Calculated properties

DFT-r2SCAN gives a neutral Al vacancy (V_{Al}) in GaAlAsP in I212121 a total magnetic moment change ΔM upon vacancy formation of 3 μB.
DFT-r2SCAN gives the (21-30) surface of Cu2HfGa in P63/mmc a surface energy σ of 2.0 J/m2.
DFT-r2SCAN gives Hf6N in P-31m an elongation ratio of the Wulff shape of 1.12, an ECS flatness of 1, a Wulff area fraction of the main facet family of 29.4 %, a ⟨γ⟩_Wulff of 2.08 J/m2, an energy of formation of a 5 nm nanocrystal of -0.280 eV per atom and a sphericity of the Wulff shape of 0.95.
band alignment in G0W0 (on r2SCAN's bands) predicts that the (001) surface plane of Li2CdSiSe4 in I-42m has a quasiparticle ionisation energy (IE) from G_0W_0 of 6.00 eV, an EA (G0W0) of 2.44 eV, a G0W0 driving force for photocatalytic hydrogen evolution at pH 7 of 1.58 eV, a G0W0 driving force for oxygen evolution at pH 7 of 0.74 eV and a lesser of the water reduction and oxidation margins at pH 7 from G_0W_0 band edges of the most stable face of 0.74 eV.